Formula  Case  Theory  Remark  Result
gaseous Si(NCO)  name: (isocyanato)silicon  binary-encounter-Bethe (BEB) theory on Hartree-Fock orbitals with an ωB97M-V threshold  this method missed its lab check  peak total electron-impact ionization cross section 7.64 Å²
gaseous SeMe(NiPr2)  name: (diisopropylamido)(methyl)selenium  binary-encounter-Bethe (BEB) theory on G0W0 levels//ωB97X-D3(BJ)  this method missed its lab check  peak total electron-impact ionization cross section 28.4 Å²
gaseous ZrCl(NH2)  name: amidochlorozirconium  binary-encounter-Bethe (BEB) theory on G0W0 levels//ωB97X-D3(BJ)  not checked against measurements; a ground state's spin is unsure  peak total electron-impact ionization cross section 12.5 Å²; electron energy at the peak of the ionization cross section 64 eV
gaseous InH(OH)  name: hydrido(hydroxo)indium  binary-encounter-Bethe (BEB) theory on Hartree-Fock orbitals with an ωB97M-V threshold  this method missed its lab check  peak total electron-impact ionization cross section 6.33 Å²
gaseous Sn(acac)  name: (acetylacetonato)tin  binary-encounter-Bethe (BEB) theory on Hartree-Fock orbitals with an ωB97M-V threshold  this method missed its lab check  peak total electron-impact ionization cross section 17.8 Å²
gaseous SOF  name: fluorooxosulfur  binary-encounter-Bethe (BEB) theory on Hartree-Fock orbitals with an ωB97M-V threshold  this method missed its lab check  peak total electron-impact ionization cross section 4.88 Å²
gaseous SiH3(OiPr)  name: isopropoxysilane  binary-encounter-Bethe (BEB) theory on Hartree-Fock orbitals with an ωB97M-V threshold  this method missed its lab check  peak total electron-impact ionization cross section 13.1 Å²
gaseous SiHF2Br  name: bromodifluorosilane  binary-encounter-Bethe (BEB) theory on Hartree-Fock orbitals with an ωB97M-V threshold  this method missed its lab check  peak total electron-impact ionization cross section 8.03 Å²
gaseous [TaF5]2  name: tantalum pentafluoride dimer  binary-encounter-Bethe (BEB) theory on G0W0 levels//ωB97X-D3(BJ)  not checked against measurements  peak total electron-impact ionization cross section 18.3 Å²; electron energy at the peak of the ionization cross section 120 eV
gaseous SbBr2  name: antimony dibromide  binary-encounter-Bethe (BEB) theory on G0W0 levels//ωB97X-D3(BJ)  this method missed its lab check  peak total electron-impact ionization cross section 13.7 Å²
gaseous Sr(OH)2  name: dihydroxostrontium  binary-encounter-Bethe (BEB) theory on G0W0 levels//ωB97X-D3(BJ)  this method missed its lab check  peak total electron-impact ionization cross section 8.62 Å²
gaseous RhH(OAc)2  name: bis(acetato)hydridorhodium  binary-encounter-Bethe (BEB) theory on G0W0 levels//ωB97X-D3(BJ)  not checked against measurements  peak total electron-impact ionization cross section 22.4 Å²; electron energy at the peak of the ionization cross section 86 eV
gaseous HfF2Cl  name: chlorodifluorohafnium  binary-encounter-Bethe (BEB) theory on G0W0 levels//ωB97X-D3(BJ)  not checked against measurements  peak total electron-impact ionization cross section 9.75 Å²; electron energy at the peak of the ionization cross section 84 eV
gaseous AsMe2(NiPr2)  name: (diisopropylamino)dimethylarsine  binary-encounter-Bethe (BEB) theory on Hartree-Fock orbitals with an ωB97M-V threshold  this method missed its lab check  peak total electron-impact ionization cross section 28.0 Å²
gaseous SiMe(OH)3  name: trihydroxy(methyl)silane  binary-encounter-Bethe (BEB) theory on Hartree-Fock orbitals with an ωB97M-V threshold  this method missed its lab check  peak total electron-impact ionization cross section 10.3 Å²
gaseous Hf(NH3)  name: amminehafnium  binary-encounter-Bethe (BEB) theory on G0W0 levels//ωB97X-D3(BJ)  not checked against measurements  peak total electron-impact ionization cross section 13.4 Å²; electron energy at the peak of the ionization cross section 44 eV
gaseous GeMe3(StBu)  name: (tert-butanethiolato)trimethylgermane  binary-encounter-Bethe (BEB) theory on Hartree-Fock orbitals with an ωB97M-V threshold  this method missed its lab check  peak total electron-impact ionization cross section 26.4 Å²
gaseous MnCp(C2H4)(CO)2  name: dicarbonyl(cyclopentadienyl)(ethylene)manganese  binary-encounter-Bethe (BEB) theory on Hartree-Fock orbitals with an ωB97M-V threshold  not checked against measurements  peak total electron-impact ionization cross section 23.9 Å²; electron energy at the peak of the ionization cross section 85 eV
gaseous RuH(iPr-amd)(CO)2  name: dicarbonyl(N,N'-diisopropylacetamidinato)hydridoruthenium  binary-encounter-Bethe (BEB) theory on G0W0 levels//ωB97X-D3(BJ)  not checked against measurements  peak total electron-impact ionization cross section 40.2 Å²; electron energy at the peak of the ionization cross section 76 eV
gaseous RuBr3  name: ruthenium tribromide  binary-encounter-Bethe (BEB) theory on G0W0 levels//ωB97X-D3(BJ)  not checked against measurements  peak total electron-impact ionization cross section 18.2 Å²; electron energy at the peak of the ionization cross section 64 eV
gaseous VCl  name: vanadium monochloride  binary-encounter-Bethe (BEB) theory on G0W0 levels//ωB97X-D3(BJ)  not checked against measurements  peak total electron-impact ionization cross section 8.68 Å²; electron energy at the peak of the ionization cross section 68 eV
gaseous YCl3(NMe3)  name: trichloro(trimethylamine)yttrium  binary-encounter-Bethe (BEB) theory on G0W0 levels//ωB97X-D3(BJ)  not checked against measurements  peak total electron-impact ionization cross section 25.6 Å²; electron energy at the peak of the ionization cross section 71 eV
gaseous WBr4  name: tungsten tetrabromide  binary-encounter-Bethe (BEB) theory on G0W0 levels//ωB97X-D3(BJ)  not checked against measurements  peak total electron-impact ionization cross section 22.3 Å²; electron energy at the peak of the ionization cross section 62 eV
gaseous InCl2(NH2)  name: amidodichloroindium  binary-encounter-Bethe (BEB) theory on Hartree-Fock orbitals with an ωB97M-V threshold  this method missed its lab check  peak total electron-impact ionization cross section 12.1 Å²